Crystal & Symmetry & System & Method & Remark & me* [m_0] \\
\hline
CsIO3 & R3m & -2.4% biaxial strain in the (0001) plane, other dimensions held & BLYP & - & 0.57 \\
triclinic Ag2Mo2O7 & - & +2% biaxial strain in the (100) plane & DFT-r2SCAN & doubtful: the cell isn't fully relaxed & 1.98 \\
NaPbSeF & P4/nmm & - & DFT-HSE06 & - & 0.36 \\
BaSrTi2O6 & P4mm & - & DFT-PBEsol & - & 0.57 \\
CeNF & R-3m & +3.6% shear strain between [1-100] and [0001] & DFT-r2SCAN & doubtful & 6.46 \\
TiSn3S7Se & R3m & -1% uniaxial strain along [0001] & DFT-HSE06 & - & 0.49 \\
Zn2HgS2Te & I-4m2 & at 6 GPa & LMBJ & - & 0.21 \\
MgZn5Se2Te4 & P3m1 & - & DFT-PBEsol & - & 0.11 \\
BiAs7S12 & Pm & - & r²SCAN+D3(BJ) & - & 0.37 \\
C6H4BCl3N2Se & C2/m & at 3 GPa & r²SCAN+D3(BJ) & - & 2.44 \\
Cu2SiSe3 & Cmc21 & - & DFT (LDA) & - & 0.09 \\
C2H5O3Re & P21/c & - & SG4 & doubtful & 6.85 \\
Cd2HgS2Se & Imm2 & - & GLLB-SC & - & 0.09 \\
PbBi2O4 & C2/m & - & DFT-PBEsol & doubtful & 0.55 \\
MgZnSe2 & P3m1 & +1.5% uniaxial strain along [0001] & DFT-PBEsol & - & 0.13 \\
CsRbSn2O3 & R-3m & - & DFT (LDA) & - & 0.31 \\
KRhSe2 & R-3m & +1% uniaxial strain along [0001] & DFT-r2SCAN & - & 0.33 \\
Li2BeSnSe4 & I-4 & at 1 GPa & GLLB-SC & doubtful & 0.37 \\
Y2SnTe4 & Cm & at 2 GPa & DFT-PBEsol & doubtful: the gap is so narrow that the bands may be inverted & 0.28 \\
Sc3InN4 & C2/c & +3% biaxial strain in the (001) plane & DFT-r2SCAN & - & 0.44 \\
AgC2N3 & Cmcm & - & rVV10 & - & 0.42 \\
C5H3ClN2O2 & P1 & at 4 GPa & vdW-DF-cx & - & 1.64 \\
C10H6Cl2N2S2 & P-1 & - & optB88-vdW & - & 0.94 \\
CBr4N2S3 & Pna21 & at 1 GPa & r²SCAN+D4 & - & 5.06 \\
RbAlSe2O8 & P-3m1 & at 4 GPa & DFT-PBEsol & - & 0.49 \\
h-BN & P63/mmc & -2.4% uniaxial strain along [1-100] & rSCAN & - & 0.54 \\
Ba4Zr3Se10 & I4/mmm & - & DFT-r2SCAN & - & 0.25 \\
Pb2ZnF6 & I4/mmm & - & v2-sregTM & - & 0.78 \\
C3H3IO2 & Cmce & at 1 GPa & rVV10 & - & 1.91 \\
CrFCl2 & Immm & +2% biaxial strain in the (001) plane, other dimensions held & r²SCAN+rVV10 & doubtful & 1.20 \\
C2H8ClN5O & P-1 & -3% uniaxial strain along [001] & HSE06+D3(BJ) & doubtful & 4.47 \\
alpha-PbO & P4/nmm & +4.5% shear strain between [100] and [001] & SG4 & - & 0.32 \\